Simulation summary

Mo4S5Te3 (P3m1), neutral Mo vacancy (site 1 of 4), 36-atom cell by DFT (LDA) (remark: doubtful) => net spin magnetization integrated over the cell 0.361 μB, largest local spin magnetic moment μ_spin 0.058 μB
orthorhombic Ta2O5 (tantalum(V) oxide) (Cmmm, orthorhombic), (010) face, 19.5 Å film by BLYP => VBM depth below vacuum 5.43 eV
hexagonal MoSSe (P6_3mc, hexagonal) by LDA (VWN) => electron effective mass 0.53 m_0
triclinic NaMnO2 (sodium manganese(III) oxide) (P-1, triclinic), neutral Li interstitial, 24-atom cell, from the pure elements by DFT-PBEsol => E_f 1.25 eV
(100)-oriented orthorhombic Ge2NiPd surface (Pmn2_1, orthorhombic), 5.3 Å film by DFT (LDA) (remark: doubtful: it includes the strain energy of another functional's geometry) => specific surface energy 1.63 J m-2
(010)-oriented orthorhombic ordered WSi1.5Ge0.5 surface (Amm2, orthorhombic), 6.9 Å film by DFT-PBE => work function Φ 4.34 eV
rhombohedral ordered Cd0.125Hg0.375Zn0.5Se (R3m, rhombohedral) by DFT-HSE06 (remark: doubtful: it includes the strain energy of another functional's geometry) => formation energy referenced to the R3m phases of CdZnSe2 and HgZnSe2 0.134 meV per atom
(11-20)-oriented hexagonal NbSc surface (P-6m2, hexagonal), 9.2 Å film by DFT-PBEsol (remark: doubtful: it includes the strain energy of another functional's geometry) => specific surface energy 1.37 J m-2
(110)-oriented zinc-blende gallium monophosphide surface (F-43m, cubic), 11.5 Å film by MS2 (remark: doubtful: it includes the strain energy of another functional's geometry) => specific surface energy 0.88 J m-2; vs expt.: surface energy 1.9 J/m² (zinc-blende, (110) face)
Sc2H3F3 (R32), Cl substituting for F, 1 in 12 by SevenNet-l3i5 (machine-learned potential) => substitution energy 2.61 eV
(11-20)-oriented rhombohedral Cl4LaRb surface (R-3m, rhombohedral), 10.2 Å film by PET-OMAD-S (machine-learned potential) => specific surface energy 0.08 J m-2
tetragonal Be2GeLi2S (P4mm, tetragonal), neutral Ge monovacancy, 24-atom cell by DFT (LDA) (remark: doubtful: the moment doesn't fit the electron count, so bands are partly filled on this k-mesh) => net spin magnetization integrated over the cell 0.889 μB, largest local spin magnetic moment μ_spin 0.116 μB
(11-20)-oriented rhombohedral AgBrClNa surface (R3m, rhombohedral), 6.1 Å film by HSE06@PBE => theoretical direct band gap 3.931 eV
Ba2CuO2Cl (R-3m), Cd substituting for Cu, 1 in 4 by DFT-PBEsol => substitution energy 1.53 eV
diamond-cubic germanium (Fd-3m, cubic) by DFT (LDA) => longitudinal sound velocity vl (polycrystalline) 5.141 km/s, polycrystalline transverse sound velocity 3.156 km/s, θD from the mean sound velocity 370.9 K; vs expt.: longitudinal speed of sound 5.295 km/s (cubic, 0 K), transverse speed of sound 3.1 km/s (293 K), Debye temperature 360 K (diamond, mean value)
(100)-oriented C54-titanium disilicide surface, 7.2 Å film by DFT-PBE => near-Fermi-level density of states (DOS, window half-width ≈ 0.2 eV) 0.670 states/eV per atom